First-principles data

According to r²SCAN, neutral antisite scandium on the aluminum sublattice (Sc_Al) in ScMnAl intermetallic in #74 (36-atom cell) has a mean radial shift ⟨Δr⟩ of the defect's first neighbours (negative if inward) of 0.050 angstrom and a displacement d_max of the most displaced host atom of 0.097 angstrom.

According to r²SCAN, palladium replacing aluminum (Pd_Al) (next to 5 Al and 6 Cu) in η2-CuAl in #12 (1 in 15) has an electronic density of states near the Fermi level (within about 0.4 eV) of 0.218 states/eV per atom.

At the BEEF-vdW level, the (0001) surface of Cu2Sn3 in R-3c (10.5 Å film) shows an electronic density of states near the Fermi level (within about 0.2 eV) of 0.505 states/eV per atom.

At the HSE level, neutral antisite gallium on the yttrium sublattice (Ga_Y) in Y₄PdGa₁₂ intermetallic in #229 (34-atom cell, from the pure elements) (remark: doubtful: it includes the strain energy of another functional's geometry) shows an energy of formation of 3.64 eV.

At the PET-OMat-S (machine-learned potential) level, W substituting for Hf (14-fold site) in Hf6BGe2 in P31m (1 in 18) shows a substitutional energy of 0.46 eV.

At the r²SCAN level, YNi₂Ga intermetallic in #194 shows an electronic density of states near the Fermi level (within about 0.4 eV) of 0.582 states/eV per atom.

According to r²SCAN, Fe substituting for Rh in RhInBi in F-43m (1 in 8) has a substitutional energy of 1.57 eV.

According to AM05, a (101) thin film of Zr₂Ge (zirconium germanide) (about 10 Å thick) has a calculated band gap of 0.00 eV.

At the rVV10 level, Sn₃VSSe₇ in #6 shows a net spin moment of 0.05 μB/atom.

At the HSE level, a (001) thin film of Cu₃Sn intermetallic (about 10 Å thick, with Al for the outermost Sn) shows a work function Φ of 4.48 eV.

According to GGA-PBEsol, a neutral Na-on-Al antisite in Cs2NaAlF6 in Fm-3m (40-atom cell, from the pure elements) has an energy of formation of 10.72 eV.

According to HSE12s, a (11-20) slab of RbKAg₂Te₂ (rubidium potassium silver telluride) in #164 (7.1 Å film) (remark: doubtful: it includes the strain energy of another functional's geometry) has a surface energy γ of 0.32 J/m^2.

According to GGA-PBEsol, a (100) slab of Al₃Ga₂As₃Sb₂ in #44 (6.2 Å film) (remark: doubtful) has a work function Φ of 4.83 eV.

According to HLE17, SnW₃Se₈ (tin tungsten selenide) in #164 has a calculated band gap of 0.00 eV.

According to HSE, Rb₄HfTe₄ (rubidium hafnium telluride) in #121 has a calculated band gap of 3.14 eV.

At the GGA-PBEsol level, Ga₃Al₃In₂P₆Sb₂ in #8 shows an alloy formation enthalpy from the P3m1 parent compounds InGa₃P₃Sb and InAl₃P₃Sb of 2.570 meV atom⁻¹.

According to r²SCAN, As substituting for Se in Ga2SSe2 in Imm2 (1 in 18) has a substitutional energy of 1.83 eV.

According to GGA-PBEsol, nitrogen replacing boron (N_B) in YIr₃B₂ (yttrium iridium boride) in #191 (1 in 12) has an a of 5.460 angstrom, a unit cell dimension c of 3.105 angstrom, an average distance from the dopant site to its 6 nearest neighbors of 2.280 angstrom and a ΔV/V (per-atom volumes) of 0.668 %.

According to DFT-LDA, a (110) film of Cr4Al (about 9 Å thick ({310} on the underlying cubic axes), with Mn for the outermost Cr) (remark: doubtful) has an electronic density of states near the Fermi level (within about 0.2 eV) of 0.806 states/eV per atom, a spin polarization near the Fermi level of 1.90 % and a maximum spin magnetic moment on a single atom of 3.610 μ_B.

Experiment gives TiO2 (phase not stated) an electron affinity of 3.9 eV. At the WC level, a (001) slab of titanium(IV) oxide (TiO₂) in #62 (13.6 Å film) shows an electron affinity of 4.12 eV.

According to r2SCAN+rVV10, a neutral In vacancy in Ni6In2N in P4/mmm (36-atom cell) has an electronic density of states near the Fermi level (within about 0.4 eV) of 0.771 states/eV per atom.

At the HSE level, neutral antisite palladium on the indium sublattice (Pd_In) in Ti₂Pd₂InSb (titanium palladium indium antimonide) in #43 (24-atom cell) (remark: doubtful: the moment doesn't fit the electron count, so bands are partly filled on this k-mesh) shows a calculated energy of the lowest unoccupied state relative to the highest occupied state of 0.000 eV, a total magnetic moment per cell of 1.5 μ_B and a maximum spin magnetic moment on a single atom of 0.556 μ_B.

At the optB88-vdW level, scandium replacing titanium (Sc_Ti) in TiPd₂Au₄ intermetallic in #12 (1 in 4) (remark: doubtful: it includes the strain energy of another functional's geometry) shows a substitutional energy of -1.17 eV.

According to HISS, a (010) thin film of MgOsO₄ (magnesium osmium oxide) (about 13 Å thick ({110} on the underlying tetragonal axes), with Se for the outermost O) (remark: doubtful: the k-mesh, or the interpolation on it, may be too coarse) has a net spin moment of 0.14 μB/atom.

At the GGA-PBEsol level, a (010) slab of AgCuO₂ (silver copper oxide) in #14 (6.5 Å film) shows a surface energy γ of 1.24 J/m^2.

At the TM level, SrCoRuGe₂ (strontium cobalt ruthenium germanide) in #119 shows a calculated band gap of 0.00 eV.

At the v2-sregTM level, a (11-20) thin film of Pt₂PdTe₆ (platinum palladium telluride) (about 10 Å thick ({10-10} on the underlying hexagonal axes)) shows a work function Φ of 4.93 eV.

According to r2SCANh, NaNpCO5 in Pmn21 has a calculated energy of the lowest unoccupied state relative to the highest occupied state of 3.249 eV and a maximum spin magnetic moment on a single atom of 2.156 μ_B.

According to LAK, a neutral missing tungsten atom (v_W) (next to 8 W) in TaW₅Mo₂ intermetallic in #139 (32-atom cell) has an electronic density of states near the Fermi level (within about 0.4 eV) of 0.464 states/eV per atom.

According to GGA-PBEsol, the (11-20) surface of Ru2CoNi in R-3m (5.2 Å film) has an average nearest-neighbor distance ⟨d_NN⟩ of 2.438 angstrom, a slab thickness between the outermost nuclei of 3.619 angstrom and a minimum distance between any two atoms of 2.426 angstrom.

At the HISS level, neutral antisite copper on the palladium sublattice (Cu_Pd) (site 1 of 3) in Pd₃CuO₆ (palladium copper oxide) in #146 (40-atom cell) shows an electronic density of states near the Fermi level (within about 0.4 eV) of 0.310 states/eV per atom.

According to GGA-PBEsol, a (10-10) slab of Ti₃Zr₃GeSi₂ in #189 (6.1 Å film) has a work function Φ of 3.75 eV.